Crystal  Symmetry  Method  me* [m_e]
Rb₂KCrI₆  R3̄  r2SCAN+U+rVV10  1.80
TlAs₃O₈  P3̄  DFT-r2SCAN  0.85